First-principles data

r2SCAN+rVV10 gives the Ti2AlC(0001)/InGaP2(112) [zincblende (110)] interface a shortest distance across of 2.44 Å and an interface dipole of 0.37 eV.